* formation of [Co(C6H4N3)(H2O)5]⁺ from [Co(H2O)6]²⁺ and C6H4N3⁻ with release of H2O in aqueous solution, ligand, in any protonation state: benzotriazole: ωB97M-V/SMD//B3LYP-D4 with no outer waters (remark: this method missed its lab check; the method's mean absolute error on like measurements is 8.1 log units) log10 of the binding constant at 25 °C 7.0, standard Gibbs energy of reaction at 25 °C -40.1 kJ/mol
* gas-phase reaction HfCp2Cl2 + Si(OH)2(OSiH3)2 → Hf(OSi(OH)(OSiH3)2)CpCl2 + CpH, second reactant: a molecular model of a geminal silanol; surface modeled: silica: r2SCAN-D4//ωB97X-D3(BJ) (remark: not checked against measurements) reaction enthalpy at 298 K -29.5 kJ/mol
* Y-doped wurtzite GaN with Y on 16.7% of cation sites, +2% biaxially strained (0001) film, disorder represented by a single Ga40Y8N48 SQS, concerted polarization flip through the flat-layered hexagonal structure: r2SCAN meta-GGA spontaneous polarization (half the charge switched along c) 111.3 μC/cm²
* Y-doped wurtzite Al0.83Sc0.17N with Y on 16.7% of cation sites, zero stress, one Al32Sc8Y8N48 SQS supercell, coherent switching path through the planar layered-hexagonal structure: DFT-LDA spontaneous polarization (half the charge switched along c) 107.1 μC/cm²
* pair of neutral P and Cl atoms in vacuum, lowest-lying state found, measured from the free-atom dissociation limit: scalar-relativistic Hartree-Fock (remark: not checked against measurements) interaction energy (1 Å apart) 75.76 eV, interaction energy (1.1 Å apart) 48.39 eV, interaction energy (1.2 Å apart) 29.74 eV, interaction energy (1.3 Å apart) 17.50 eV, interaction energy (1.4 Å apart) 9.658 eV, interaction energy (1.5 Å apart) 4.710 eV
* OH-terminated amorphous SiO2 (4.1 OH nm⁻²), band of the antisymmetric Si-C stretch of CH3 bonded to Si (mixed with the skeletal bend at Si bonded to two C, Cl and O; rock of CH3 bonded to Si; one mode per cell) at the reacting site after the step O-H* + SiMe3Cl → O-SiMe2Cl* + CH4, A_cell = 1.5 nm²: r2SCAN+rVV10 (remark: not checked against measurements; one small patch, and a learned potential made the glass; the product may have lower forms) infrared intensity (per cell, field normal to the surface) 2.6 km/mol
* NH2NH adsorbate on Ru(0001) precovered with ethylcyclopentadienyl at an areal density of 1.3 nm⁻², lateral cell area: 1.59 nm²: r2SCAN+rVV10//rev-vdW-DF2 (remark: the same calculation in rev-vdW-DF2 missed its lab check on clean surfaces; the clean surface's cell may differ in width) change in adsorption energy from the clean surface (positive if weaker) 0.25 eV
* pair of neutral H and Cr atoms in vacuum, lowest electronic state found, interaction energy divided by the bare nuclear Coulomb repulsion: scalar-relativistic r2SCAN (remark: not checked against measurements) screening function (0.6 Å apart) 0.0643, screening function (0.7 Å apart) 0.0440, screening function (0.8 Å apart) 0.0296, screening function (0.9 Å apart) 0.0189, screening function (1 Å apart) 0.0105, screening function (1.1 Å apart) 0.00407
* an O vacancy near the interface of amorphous HfO2 on amorphous InGaZn4O7, 2.9 Å into the amorphous InGaZn4O7 from interface 2, total charge +2, reaction: H in the O vacancy + H on a nearby anion → the vacancy + H2: r2SCAN meta-GGA (remark: one path at one site in one model; not checked against measurements) reverse barrier 0.09 eV
* monoclinic hafnia, Se_O, charge state 0, at the O site coordinated by 3 Hf at 2.04–2.14 Å: r2SCAN meta-GGA Bader charge of Hf (mean over 2 atoms 2.4 Å from the defect's centre) 2.51 e, Bader charge of Hf (one atom 2.6 Å from the defect's centre) 2.57 e, Bader charge of O (one atom 2.7 Å from the defect's centre) -1.30 e, Bader charge of O (mean over 2 atoms 2.8 Å from the defect's centre, the lower in value of 2 sorts there) -1.35 e, Bader charge of O (one atom 2.8 Å from the defect's centre, the higher in value of 2 sorts there) -1.30 e, Bader charge of O (mean over 3 atoms 2.9 Å from the defect's centre) -1.33 e
* TiN(111) terminated by a full O overlayer where the next N plane would sit, with one H per three O, reaction O-H* + HfCl4 → O-HfCl3* + HCl at a full inhibitor layer of trimethoxy(propyl)silane (bound by Si(nPr)(OMe)3 + H* → SiC5H13O2* + CH4O; 1.8 per nm²), slab cell with a surface area of 1.62 nm²: optB88-vdW//r2SCAN+rVV10 (remark: not checked against measurements; an unconfirmed saddle) transition-state energy (relative to the separated reactants) 0.10 eV, activation barrier (from the adsorbed state) 0.87 eV, shift of the transition-state energy by the inhibitor (inhibited less uninhibited surface, each at its best site) 1.17 eV
* gas-phase dissociation GaBr3(py)⁺ → GaBr3⁺ + pyridine, py: pyridine: ωB97M-V//ωB97X-D3(BJ) (remark: not checked against measurements) dissociation energy at 0 K 2.77 eV
* F-covered Si(100)-p(2×1) with all dimers doubly occupied (one F per dimer Si), O atom (in C7H5CoO2; bonded to C, and to Si of the surface) of reacted CoCp(CO)2 (inserted into a surface Si-Si bond), coverage 0.85 × 10¹⁴ cm⁻²: PBEsol ΔSCF on r2SCAN+rVV10 geometries (remark: its lab check passed, but had no case like this; other products may be lower) core-level O 1s binding energy (from the vacuum level of the adsorbate-free surface, calibrated to one measured line) 538.15 eV
* amorphous In-Ga-Zn-O (In:Ga:Zn = 1:3:6), Zn atom (bonded to 4 O; 2.72 Å from the defect) at an O vacancy (charge +2; the missing O was bonded to 1 Ga and 3 Zn; nearest metals Zn at 2.2 Å, Ga at 2.5 Å, Zn at 2.6 Å, Zn at 2.7 Å and Zn at 3.4 Å): r2SCAN meta-GGA (remark: such values missed their lab check; a learned potential made the glass; the sign means little, as η is near 1) quadrupole coupling C_Q of ⁶⁷Zn 16.0 MHz, field-gradient asymmetry η 0.90
* α-AlF3(01-12) at its fivefold site, reaction Al* + F* + HCOOH(g) → Al(HCOO)* + HF(g) at a top Al atom (originally bonded to 5 F), 1.92 nm² cell: HSE06-D3(BJ)//r2SCAN+rVV10 (remark: not checked against measurements) reaction energy of the ligand's uptake -1.06 eV
* 4H-SiC (P63mc), O on C's site next to a vacancy of Si, on the hexagonal site of C and the quasi-cubic site of Si, net spin 2 μB at charge 0 and 1 μB at charge -1: HISS (remark: such values missed their lab check) relaxation energy (charge 0, from the geometry of charge -1) 0.40 eV, Huang Rhys factor (charge 0, from the geometry of charge -1) 5.4, effective phonon energy (charge 0, along the 0/-1 configuration coordinate) 67 meV, relaxation energy (charge -1, from the geometry of charge 0) 0.42 eV, Huang Rhys factor (charge -1, from the geometry of charge 0) 5.5, effective phonon energy (charge -1, along the 0/-1 configuration coordinate) 70 meV
* Ru(cyclo[C(CHCH3)CHCHCHCH]) adsorbed on Al-terminated RuAl(100) precovered with 7.4 Al per nm², lateral cell area: 1.07 nm²: rev-vdW-DF2 (remark: this method missed its lab check on clean surfaces) formation energy (against Ru(s), CH4(g) and H2(g)) 5.39 eV, change in adsorption energy from the clean surface (positive if weaker) -1.20 eV
* elementary step cyclo[CH2CH2CH2CH2CH2CH2]* → cyclo[CH2CH2CH2CH2CH2CH]* + H* on the Co(0001) surface: harmonic transition-state theory on RPBE//rev-vdW-DF2 log10 of the backward rate constant in s⁻¹ (300 °C, per site at unit coverages) 9.6, log10 of the reaction probability per collision from the gas (300 °C) -15.7
* silicon vacancy close to the Si(001)/Si3N4 interface, 5.5 Å on the Si side of interface 2, site bonded to 4 Si atoms: HISS (remark: one site in one model; one charge is only metastable; the same calculation in HSE06 missed its lab check) transition level above valence band of Si (-1/-2) 1.66 eV
* one Zn atom on free-standing monolayer 1H-WS2 with two S vacancies, one in each face and as close as they can be: r2SCAN+rVV10 (remark: this method missed its lab check) binding energy (at its deepest site, against the free atom, positive if bound) 0.25 eV, energy relative to the free atom (at the transition state for passing through) 3.12 eV, energy relative to bulk Zn (at its deepest site) 1.43 eV, energy relative to bulk Zn (at the transition state for passing through) 4.81 eV, energy relative to an adatom on the pristine sheet (at its deepest site) -0.08 eV, energy relative to an adatom on the pristine sheet (at the transition state for passing through) 3.29 eV
* cubic gallium arsenide (F-43m, cubic), under uniaxial strain perpendicular to (111), in-plane lattice parameters fixed: r2SCAN meta-GGA (remark: past the first instability in r2SCAN) stiffness of the softest long-wavelength acoustic wave (at 15% tensile strain) -6.8 GPa
* an isolated pair of neutral Ar and La atoms, lowest electronic state found, spin-unrestricted: scalar-relativistic r2SCAN expectation value of S² (1.2 Å apart) 8.76, expectation value of S² (1.3 Å apart) 3.84, expectation value of S² (1.4 Å apart) 3.76, expectation value of S² (1.5 Å apart) 0.76, expectation value of S² (1.6 Å apart) 0.76, expectation value of S² (1.8 Å apart) 0.77
* body-centered cubic molybdenum, Mo-vacancy-assisted migration of Mo-site In, path: the lowest for long-range travel: r2SCAN meta-GGA (remark: the same calculation in PBEsol missed its lab check) migration volume (positive if pressure raises the barrier) 0.4 Å³, slope of the migration barrier with tensile biaxial strain in the (110) plane (minimum over orientations) -60 meV/%, slope of the migration barrier with tensile biaxial strain in the (110) plane (maximum over orientations) 60 meV/%, slope of the migration barrier with tensile strain under uniaxial stress along [100] (minimum over orientations) -8 meV/%, slope of the migration barrier with tensile strain under uniaxial stress along [100] (maximum over orientations) 6 meV/%
* Au (Fm-3m), free-standing 1.31 nm diameter [111] nanowire, 55 atoms per repeat: RPBE on rescaled r2SCAN geometries density of states at the Fermi level 0.518 states/(eV atom)